{"formula": "monoclinic Mg30HgZnSe31", "sg": "Cm, monoclinic", "xc": "r2SCAN+rVV10", "energy of formation [eV per atom]": -1.4}